| Formula | System | Theory | Remark | Result |
|---|---|---|---|---|
| reaction Al(N(CH3)2)2I* → Al(N(CH3)2)I* + N(CH3)2* on Al/Cu-terminated θ-CuAl2(101) | - | rev-vdW-DF2 | this method missed its lab check | activation barrier from the adsorbed reactant 0.64 eV; energy of the transition state relative to the gas-phase reactant -1.88 eV |
| the reaction Ir(hfac)(CO)2* → Ir(CO)2* + hfac* on Ir(111) precovered with 7.4 Si per nm² | 1.61 nm² cell, hfac: hexafluoroacetylacetonate | RPBE//rev-vdW-DF2 | the surface itself rearranges; only an estimate, as no saddle converged | activation barrier from the adsorbed reactant 1.69 eV |